| formula | space group | system | theory | remark | result |
|---|---|---|---|---|---|
| LaTi2Ga4 | I4/mmm | - | r²SCAN | - | average DOS within approximately ±0.2 eV of the Fermi level 0.769 states/eV per atom |
| Ti6N2O(10-10) slab | P-31m, trigonal | 17.8 Å film | HISS | - | average DOS within approximately ±0.2 eV of the Fermi level 0.332 states/eV per atom |
| KCd2F5 | Immm, orthorhombic | Br substitutional on F (3-fold site), 1 in 20 | vdW-DF3-opt2 | doubtful: it includes the strain energy of another functional's geometry | substitutional energy 2.72 eV |
| SnPb5S3Te3 | Cm | - | MGGAC | - | strong-absorption onset (α = 10 μm⁻¹) 1.816 eV; optical reflectance for 589 nm light 45.17 %; optical constant n at 589 nm 4.874; optical constant k at λ = 589 nm 1.028; optical constant n at 193 nm 1.127; optical constant k at λ = 193 nm 1.901 |
| Fe2PdNi(100) slab | I4/mmm, tetragonal | 3.6 Å film | GGA-PBEsol | - | average DOS within approximately ±0.2 eV of the Fermi level 0.976 states/eV per atom; spin polarization near the Fermi level -67.43 %; maximum site-projected spin moment 2.998 μ_B |
| La4GeAsS2 | P2/m | neutral As-on-S antisite (site 1 of 2), 32-atom cell | HSE | - | average DOS within approximately ±0.4 eV of the Fermi level 0.199 states/eV per atom |
| TaNi2Al(110) slab | Fm-3m, cubic | 10.5 Å film | HSE | - | average DOS within approximately ±0.2 eV of the Fermi level 0.349 states/eV per atom |
| Cd5Zn2Se3Te4 | R3m | - | N12 | - | calculated HOMO-LUMO energy gap ΔE_HL 0.194 eV |
| Mg4Au3Cu | R-3m, rhombohedral | - | r²SCAN | - | volume per atom 17.0 Å3/atom |
| MnFe2Si | Fm-3m | As substituting for Fe, 1 in 16 | GGA-PBEsol | - | substitutional energy 2.73 eV |
| Ni2AuCu | I-4m2 | neutral Au-on-Ni antisite (site 1 of 2), 32-atom cell, from the pure elements | N12 | doubtful: it includes the strain energy of another functional's geometry | energy of formation 0.15 eV |
| AuSnSbTe3 | P2_1/m, monoclinic | Cl substitutional on Te (next to 3 Au, 1 Sb and 2 Sn), 1 in 12 | GGA-PBEsol | - | lattice parameter a 8.473 Å; b-axis lattice constant 4.261 Å; lattice constant c 9.606 Å; average bond length at the dopant site (6 nearest neighbors) 3.455 Å; change in cell volume per atom -0.880 % |
| Y2V2O7(110) slab | C2/m, monoclinic | 10.7 Å film | r²SCAN | - | magnetization M 0.18 μ_B/atom |
| AuCu2Zn(100) slab | I-4m2, tetragonal | 3.8 Å film | HSE | - | average DOS within approximately ±0.2 eV of the Fermi level 0.249 states/eV per atom |
| Cs2PtF6(11-20) slab | P-3m1, trigonal | 9.3 Å film | HSE03 | - | calculated E_g 4.12 eV |
| IrPS3Se | C2/m | - | MACE-MPA-0+D3(BJ) (machine-learned potential) | - | formation energy from the elements -0.32 eV per atom |
| HgC4N2H4Br2 | C2/m, monoclinic | - | DSH | - | calculated maximum gap around the Fermi energy 5.172 eV; calculated HOMO-LUMO energy gap ΔE_HL 5.172 eV |
| ordered In0.75Ga0.25N(11-20) slab | R-3m, rhombohedral | 6.4 Å film | r²SCAN | - | average distance from each atom to its closest neighbor 2.104 Å; distance between the top and bottom atomic planes of the slab 4.987 Å; minimum nearest-neighbour distance 1.899 Å |
| SrV2O6(010) slab | C2/m, monoclinic | 7.3 Å film | HISS+SOC | - | calculated E_g^dir 4.788 eV |
| CsIBr2(11-20) slab | R-3m, rhombohedral | 12.8 Å film | r2SCAN+SOC | - | ionization potential 6.00 eV |
| MgAl2O4 spinel | Fd-3m | Cu substituting for Mg, 25% Cu | DD-r2SCANH | - | total spin magnetic moment of the cell 1 μ_B; maximum site-projected spin moment 0.877 μ_B |
| rhombohedral Ni3Se2 | R32 | (10-10) surface, 10.3 Å film | HSEsol | - | calculated E_g 0.00 eV |
| ordered MgS0.8Se0.2 | I4/mmm, tetragonal | - | LDA | - | formation energy from the elements -1.53 eV per atom |
| Sc6In2O | Fm-3m, cubic | Cd substitutional on In, 1 in 8 | MACE-MPA-0 (machine-learned potential) | - | substitutional energy 0.53 eV |